r2SCAN meta-GGA predicts that Pd3PtAg2 (P21/m) has an absorptive part of the interband relative permittivity at 0.5 eV of 107, an absorptive part of the interband relative permittivity at 0.75 eV of 57, an absorptive part of the interband relative permittivity at 1 eV of 39, an absorptive part of the interband relative permittivity at 1.25 eV of 30, an absorptive part of the interband relative permittivity at 1.5 eV of 24 and an absorptive part of the interband relative permittivity at 2 eV of 17.